We ran DD-RSH-CAM on Cs$_2$PbBr$_4$ (C2/m) (-2% (010) biaxial strain) and found that its calculated energy band gap is 4.77 eV.